surface reaction CHCHCC_ads → CCHCC_ads + H_ads on RuAl(110), Al/Ru termination by rev-vdW-DF2 (remark: not checked against measurements) -> reaction energy relative to isolated adsorbed species, without coadsorbate interactions 0.08 eV
otherwise H-covered Ge(001)-2×1, reaction PH2* + H* → PH* + H2(g) (elimination from an adsorbed fragment; the group's H leaves with the other site's H) at neighbouring atoms of two dimers in one row (Ge-PH2 and Ge-H), 2.56 nm² cell by rev-vdW-DF2//r2SCAN+rVV10 (remark: not checked against measurements) -> energy of reaction to the separated products, best of the sites examined 1.05 eV
pristine Ta(110), surface Ta atom (bonded to H and 10 Ta, and to Br of the adsorbate; 0.1 Å above the adsorbate-free surface's top heavy atom) beside reacted HBr (split into Br (on Ta) and H (on Ta)), surface coverage 0.81 nm⁻² by r2SCAN ΔSCF on r2SCAN+rVV10 geometries (remark: other products may be lower) -> BE(Ta 4f7/2) relative to the Fermi edge with single-line experimental calibration 22.19 eV, ΔBE(Ta 4f7/2) vs. the substrate peak 0.63 eV, initial-state component of the Ta 4f7/2 binding energy shift with respect to the substrate line 0.74 eV, final-state relaxation term in BE(Ta 4f7/2) − BE(substrate Ta 4f7/2) -0.11 eV
protolysis of Mo(N(CH3)2)4 by N2H4 in the gas phase, giving Mo(N(CH3)2)3(NH2NH) and HN(CH3)2 by r2SCAN-D4//ωB97X-D3(BJ) (remark: the same calculation in ωB97M-V missed its lab check on activation energies) -> ΔH‡ (298 K, singlet path, vs. separated reactants) 34.2 kJ mol⁻¹
reaction Ti(CH3)Cl3* → Ti(CH3)Cl2* + Cl* on Al-terminated γ-TiAl(110) precovered with 8.8 Cl per nm², surface cell area 1.37 nm² by harmonic transition-state theory on r2SCAN+rVV10//rev-vdW-DF2 (remark: the same calculation in rev-vdW-DF2 missed its lab check on clean surfaces' barriers; the surface itself rearranges; counts from the reactant's rearranged layer; the top may be too high, as its layer is in a higher form than the reactant's; the search may have missed a lower arrangement of the layer; may include a further rebuilding of the surface; the layer is metastable; only an estimate, as no saddle converged; the slab's lower magnetic state isn't used; may be too fast, as any rise to the separated fragments isn't counted) -> log10 of the probability of reaction per impinging gas molecule at 300 °C, provided the layer does not block it -26.4
reaction N2H4* → 2 NH2* on Ir(211) precovered with 1.6 (MeCp) per nm², surface cell area 1.82 nm² by RPBE//rev-vdW-DF2 (remark: any barrier to entering the layer is left out) -> transition-state energy relative to the gas-phase reactant -0.62 eV
a-In–Ga–Zn–O with cation ratio In:Ga:Zn = 3:1:1, In atom (bonded to 5 O; 3.48 Å from the defect) at an O vacancy holding one H (charge +1; as H on metal; the missing O was bonded to 1 In and 2 Ga; nearest metals Ga at 1.9 Å, Ga at 2.2 Å, In at 2.8 Å, In at 3.4 Å and In at 3.5 Å) by r2SCAN (remark: such values missed their lab check, which had only other elements; a learned potential made the glass) -> quadrupole coupling constant C_Q of ¹¹⁵In 169 MHz, quadrupole asymmetry parameter η 0.63
α-Al2O3 in R-3c, Re on Al's site, charge +1, spin 3/2, about C3 symmetry, nucleus: Al with 6 O at 1.85 to 1.98 Å, 3.53 Å from the atom with the most spin, mean of 3 alike by HSE06 -> spin density integrated over the atom's Voronoi cell 0.004 electrons, s-projected spin magnetization within the atom's PAW sphere 0.001 electrons, p contribution to the site's PAW-sphere spin magnetisation 0.002 electrons, d-orbital spin population in the atom's PAW sphere 0.001 electrons